DFT results

BaYAgSe3 (Cmcm); r2SCAN+rVV10; m*_DOS,e: 0.75 m₀; lightest principal electron mass: 0.40 m₀; maximum directional electron effective mass: 1.10 m₀; vertical energy gap from the conduction band edge to the next band up: 0.55 eV; hole density-of-states effective mass: 0.71 m₀; minimum eigenvalue of the hole effective-mass tensor: 0.38 m₀
MgZnC (F-43m); r2SCAN; m*_DOS,e: 0.107 m₀; lightest principal electron mass: 0.114 m₀; maximum directional electron effective mass: 0.114 m₀; vertical energy gap from the conduction band edge to the next band up: 4.92 eV; hole density-of-states effective mass: 2.082 m₀; minimum eigenvalue of the hole effective-mass tensor: 0.56 m₀
TlCaI3 (Cmcm); r2SCAN; m*_DOS,e: 0.58 m₀; lightest principal electron mass: 0.38 m₀; maximum directional electron effective mass: 0.93 m₀; vertical energy gap from the conduction band edge to the next band up: 0.47 eV; hole density-of-states effective mass: 4.15 m₀; minimum eigenvalue of the hole effective-mass tensor: 1.41 m₀
MoSBr (F-43m); r2SCAN+rVV10; m*_DOS,e: 1.581 m₀; lightest principal electron mass: 0.78 m₀; maximum directional electron effective mass: 0.777 m₀; vertical energy gap from the conduction band edge to the next band up: 0.86 eV; hole density-of-states effective mass: 30.864 m₀; minimum eigenvalue of the hole effective-mass tensor: 12.809 m₀
γ-Pb3V2O8; r2SCAN; m*_DOS,e: 11.99 m₀; lightest principal electron mass: 4.64 m₀; maximum directional electron effective mass: 5.47 m₀; vertical energy gap from the conduction band edge to the next band up: 0.05 eV; hole density-of-states effective mass: 7.35 m₀; minimum eigenvalue of the hole effective-mass tensor: 1.62 m₀
HgGeSe3 (C222); r2SCAN+rVV10; m*_DOS,e: 0.14 m₀; lightest principal electron mass: 0.12 m₀; maximum directional electron effective mass: 0.19 m₀; vertical energy gap from the conduction band edge to the next band up: 1.12 eV; hole density-of-states effective mass: 1.78 m₀; minimum eigenvalue of the hole effective-mass tensor: 0.47 m₀
SrB4O7 (Pmn2_1); r2SCAN; m*_DOS,e: 1.39 m₀; lightest principal electron mass: 1.20 m₀; maximum directional electron effective mass: 2.10 m₀; vertical energy gap from the conduction band edge to the next band up: 0.38 eV; hole density-of-states effective mass: 10.42 m₀; minimum eigenvalue of the hole effective-mass tensor: 2.48 m₀
2H-LiNbS2 (P63/mmc); r2SCAN; m*_DOS,e: 2.03 m₀; lightest principal electron mass: 0.50 m₀; maximum directional electron effective mass: 0.72 m₀; vertical energy gap from the conduction band edge to the next band up: 0.71 eV; hole density-of-states effective mass: 0.58 m₀; minimum eigenvalue of the hole effective-mass tensor: 0.56 m₀